r2SCAN linear response predicts that Fe₂MnB₄ in Immm (transition: Néel) has a paramagnetic Curie temperature θp from linear-response theory of 497 K.